First-principles data

crystal & space group & theory & result \\
\hline
LaHTe & No. 187 & r2SCAN + SOC & valence-band spin-orbit splitting Δ$_{SO}$ 0.61 eV; valence-band spin splitting 0.00 meV; conduction-electron spin splitting 0.00 meV \\
CsBaPaO$_4$ (cesium barium protactinium oxide) & No. 107 & r2SCAN + SOC & valence-band spin-orbit splitting Δ$_{SO}$ 1.15 eV; valence-band spin splitting 83 meV; valence-band linear Rashba/Dresselhaus spin-splitting coefficient 0.40 eV Å; conduction-electron spin splitting 61 meV \\